Calculations on H_i defect in amorphous In-Ga-Zn oxide, cation ratio In:Ga:Zn = 5:1:3 (mean over O sites coordinated by 1 Ga and 2 Zn) with r2SCAN (remark: a learned potential made the glass; not checked against measurements) yield a ΔE relative to the O-site average, q = +1 of -0.09 eV.